compound  space group  case  theory  minimum H-Ru distance [angstrom]
Ru  P63/mmc  Ti-H pair (Ti on Ru's site and interstitial H), 96-site supercell, 1.98 Å apart, sharing 4 host neighbours, H beside 5 Ru  r2SCAN  1.92